Simulation summary

Compound & Case & expt. & Functional & Effective mass of electrons [m_e] \\
\hline
β-trisilicon tetranitride & - & Si3N4 (amorphous): electron mass = 0.5 m_e (film, approximate value) & SCAN & 0.49 \\
S3SbSc & atomically thin sheet & - & r2SCAN meta-GGA & 0.36 \\